Computed values

[PBEsol ΔSCF on r2SCAN geometries] monoclinic Ga2O3, pair made of In substituting for Ga and In substituting for Ga, charge 0, on the Ga site with 6 O at 1.94 to 2.07 Å, atom: O with 2 Ga at 1.86 to 2.06 Å and 2 In at 2.16 to 2.20 Å, 2.2 Å from the defect (remark: such values missed their lab check): O 1s XPS chemical shift vs. the equivalent site in the defect-free crystal = -0.11 eV, O 1s core-level binding energy shift relative to the average over O sites in the perfect crystal = 0.00 eV
[r2SCAN] TaN (space group P-62m, hexagonal), vanadium substituting for Ta, most favorable crystallographically distinct site: Bader charge on V = 1.24 e, local magnetic moment on V = 0 μB, defect relaxation volume = -3.1 Å^3, closest V-N contact = 1.97 angstrom
[HSE06] wurtzite AlN, pair made of Mg substituting for Al and Li substituting for Al, charge 0, spin 3/2, about Cs symmetry, nucleus: Al with 4 N at 1.86 to 1.89 Å, 1.86 Å from the atom with the most spin, mean of 2 alike (remark: the isotropic part lacks core polarization): a_iso(²⁷Al) = -9.26 MHz, ²⁷Al anisotropic hyperfine constant b (A∥ = a + 2b) = 0.35 MHz
[rev-vdW-DF2//r2SCAN+rVV10] β-Si3N4(0001) with 6.0 NH2 and 6.0 NH per nm², etch step (*N)2(*NH)SiF + HF(g) + NH3(g) → (*N)(*NH)SiF2 + *NH + NH3(g) (HF breaking the Si-N back bond (to *N), with NH3 as the proton's relay), 1.50 nm² cell (remark: not checked against measurements): reaction energy ΔE = E(separated products) − E(separated reactants) = 0.23 eV, reaction energy ΔE = E(separated products) − E(separated reactants), best site found = -0.11 eV, reaction energy before product desorption, relative to the separated reactants = 0.03 eV
[r2SCAN with semicore states] a-InGaZnO (In:Ga:Zn = 5:1:6), Zn atom (bonded to 4 O at 1.92 to 2.03 Å) (the higher in coupling of 2 such), pristine structure from quench run 6 (remark: such values missed their lab check; a learned potential made the glass): C_Q(⁶⁷Zn) = 12.7 MHz
[r2SCAN+rVV10//rev-vdW-DF2] the reaction Rh(acac)(cod)* → Rh(cyclo[CCH2CH2CHCHCH2CH2CH])(acac)* + H* on Rh(211), acac: acetylacetonate, cod: 1,5-cyclooctadiene (remark: this method puts whole depositions too far uphill; an adsorbate's ring lies on the surface, and has nearly left its metal; the slab's lower magnetic state isn't used): surface reaction energy ΔE, each adsorbate in its own cell = -0.45 eV
[HSE06] wurtzite GaN (space group P6_3mc, hexagonal), pair made of Mn substituting for Ga and In substituting for Ga, charge -1, spin 5/2, about Cs symmetry, nucleus: Ga with 4 N at 1.91 to 1.96 Å, 3.23 Å from the atom with the most spin, mean of 2 alike: C_Q(⁶⁹Ga) = -11.8 MHz, quadrupolar asymmetry parameter η_Q = 0.22, spin-up minus spin-down electron count in the atom's Voronoi cell = 0.007 electrons, s contribution to the site's PAW-sphere spin magnetisation = 0.002 electrons, p-orbital spin population in the atom's PAW sphere = 0.003 electrons, integrated d spin density inside the atomic PAW sphere = 0.002 electrons
[PBEsol] P_Si substitutional defect at the coincidence-site interface of tetragonal-phase MoSi2(110) and Ta-terminated WC-structured TaN(0001), area per solute 0.71 nm², supercell with 4:9 surface cells, rotation angle 0.1°, in-plane strains in TaN of 2.8% and 2.5% (remark: the same calculation in r2SCAN missed its lab check; an idealized interface, with no sites tried inside the TaN; the conductor would break within itself first): Rice-Wang change in work of separation per solute atom, solute on the TaN fracture surface (negative if embrittling) = -0.95 eV
[RPBE on rescaled r2SCAN geometries] OsSi (space group Pm-3m, cubic), suspended (110)-oriented film, 0.21 nm in thickness,, 1-atomic-layer slab, [1-10] transport direction, 300 K (remark: not checked against measurements): Sharvin conductance per unit width with E_F shifted by -0.2 eV = 4.45 G₀/nm, Sharvin conductance per unit width with E_F shifted by -0.1 eV = 4.24 G₀/nm, Sharvin conductance per unit width with E_F shifted by +0.1 eV = 3.75 G₀/nm, Sharvin conductance per unit width with E_F shifted by +0.2 eV = 3.63 G₀/nm
[rev-vdW-DF2] O2 adsorbed on the Ir(211) surface with 1.6 preadsorbed EtCp ligands per nm², periodic surface cell of 1.82 square nanometres (remark: an adsorbed state may be short-lived; only a state on top of the layer, and a chemisorbed one may have been missed; it may split as it lands): length of the O–O bond in the adsorbed state = 1.24 angstrom
[r2SCAN+rVV10] hydroxylated α-Al2O3(0001) (15.3 bridging OH/nm²), B atom (bonded to 3 O of the surface) of the adsorbed product of the step O-H* + (O)2BCl* → (O)3B* + HCl (earlier: BCl3 binds at O-H and loses Cl as HCl, then the grafted group loses Cl as HCl to another O-H), 0.73 nm⁻² coverage (remark: the product may have lower forms): length of the shortest bond from boron to surface oxygen = 1.39 angstrom, largest B(adsorbate)–O(surface) bond distance = 1.40 angstrom, z coordinate relative to the highest non-hydrogen atom of the slab without adsorbate = -0.1 angstrom
[HSE06] monoclinic ZrO2 (space group P2_1/c, monoclinic), pair made of La substituting for Zr and Cl substituting for O, charge -1, spin 1/2, on the O site with 3 Zr at a mean 2.09 Å, about C1 symmetry, nucleus: Zr with 7 O at 2.05 to 2.28 Å, 5.57 Å from the atom with the most spin (remark: hardly checked against measurements for such a metal; much of the isotropic part may be the PAW potential's error; the isotropic part is numerically unsure by about 3 MHz; the orbital term is left out, and may be large; the isotropic part lacks core polarization): ⁹¹Zr isotropic hyperfine coupling constant = -5.05 MHz
[optB88-vdW//rev-vdW-DF2] CH3 adsorbed on Si-terminated NbSi2(10-12) precovered with 7.8 CH3 per nm², 1.53 nm² cell (remark: the same calculation in rev-vdW-DF2 missed its lab check on clean surfaces; the surface itself rearranges; the layer rearranges into a higher form than its reference, and a lower one may exist; may include a further rebuilding of the surface): adsorbate binding energy (negative = attractive) = -1.67 eV, adsorption energy difference from the bare surface (positive if weaker) = 0.81 eV
[HSE06] Ga_Si defect near the interface of Si3N4 with the polar faces of Al0.25Ga0.75N, within amorphous Si3N4, 1.9 Å from interface 1 (Al0.25Ga0.75N (0001), metal face, against Si3N4), 4 N neighbours at the site (remark: one site in one model; a metastable level; includes a wider rearrangement of the stack; involves a charge at which the stack's own anions bond to each other; the defect moves or rebonds away from this site; this method missed its lab check): thermodynamic charge-state transition energy (+1/0) from the valence band top of Al0.25Ga0.75N = 2.16 eV, thermodynamic transition level (+1/0), energy below the conduction band edge of Al0.25Ga0.75N = 1.56 eV, thermodynamic transition level ε(+1/0) relative to the valence band maximum of amorphous Si3N4 = 1.50 eV, thermodynamic transition level (+1/0), energy below the conduction band minimum of amorphous Si3N4 = 2.94 eV
[ωB97M-V/C-PCM//B3LYP-D4] SiF3-SiH3 + H2O2 + F⁻ in water, oxidation at the Si-Si bond (cluster model of silicon), 3 extra waters included explicitly, relative to the preassociated etchant at 1 M, multistep oxidation path (remark: this method missed its lab check): Δ‡G at 25 °C (greatest increase from the reactants or any preceding local minimum) = 67.8 kJ/mol, log₁₀(k_TST/s⁻¹) per bond (25 °C, [preassociated etchant] = 1 M) = 0.9
[r2SCAN] Si vacancy near the interface of SiO2 on the (1-100) face of 4H-SiC, 3.8 Å into the 4H-SiC from interface 2, at a site bonded to 4 C, Fermi level at the VBM of 4H-SiC, against Si (remark: one site in one model; the defect moves or rebonds away from this site; not checked against measurements): ΔH_f (q = +2) = 4.75 eV, ΔH_f (q = +1) = 5.59 eV, ΔH_f (q = 0) = 7.10 eV